Calculated properties

crystal; symmetry; case; method; remark; result; experimental value
ordered SnSe1.5S0.5; R-3m; -; LDA; doubtful: the gap is so narrow that the bands may be inverted; hole effective mass mh* harmonically averaged over directions 0.734 m_0; -
CoCu2; C2/m; (110) surface plane, 9.4 Å film; r²SCAN; doubtful: it includes the strain energy of another functional's geometry; surface formation energy 2.06 J/m2; -
PbSnGeTe4; R3m; -; rev-vdW-DF2; -; "a 4.293 angstrom; lattice parameter c 41.01 angstrom; D_calc 6.917 g/cm³; mean distance to the closest neighbouring atom 2.998 angstrom; mean interlayer d-spacing 13.67 angstrom"; -
InBi (indium bismuthide); P6_3/mmc; (10-10) surface plane, 7.2 Å film; LDA; -; density of states within about 0.2 eV of the Fermi energy 0.524 states/eV per atom; -
BN; -; sheet; HSE06; -; ionization potential 6.63 eV; -
ordered Zn0.75Cd0.25Te; P-43m; -; PBE+D3; -; cell volume per atom 30.4 Å³ per atom; -
AlSb; F-43m; (110) surface, 4.4 Å film; PBE; -; calculated smallest valence-to-conduction band gap at the same k-point 1.661 eV; bulk AlSb (zincblende, F-43m): smallest direct gap = 2.3 eV (295 K, critical point E0, electroreflectance)
Mg2SiGeO6; Cm; -; RPBE; -; CBM effective mass 0.41 m_0; -
ordered CdS0.5Se0.5; P3m1; (11-20) surface plane, 8.6 Å film; HSE06@PBE; -; calculated bandgap energy 2.48 eV; -
HfSnTe3S; Pm; -; r2SCAN+D3(BJ); -; "D_calc 6.439 g/cm³; mean distance to the closest neighbouring atom 2.721 angstrom; a 6.620 angstrom; length of lattice vector b 3.852 angstrom; lattice parameter c 7.202 angstrom; conventional unit cell angle β 91.04 °"; -
ordered Ga0.25Al0.75N; P3m1; (11-20) surface plane, 6.3 Å film; PBEsol; -; electron affinity χ 3.38 eV; -
Sn4Te3S3Se2; -; atomically thin sheet; r2SCAN+D3(BJ); doubtful; work function 5.28 eV; -
ordered NbS0.5Se1.5; P-6m2; neutral S_Se (site 1 of 3), 36-atom cell, from the pure elements; r²SCAN; doubtful: it includes the strain energy of another functional's geometry; formation energy -0.42 eV; -
MoReSn2S8; P3m1; -; LDA; -; density of states within about 0.4 eV of the Fermi energy 0.251 states/eV per atom; -
WGeSi; Cmmm; (010) surface plane, 12.0 Å film; PBEsol; doubtful; density of states within about 0.2 eV of the Fermi energy 0.469 states/eV per atom; -
TaSiC2; P3m1; (11-20) surface plane, 6.4 Å film; PBEsol; -; surface formation energy 2.23 J/m2; -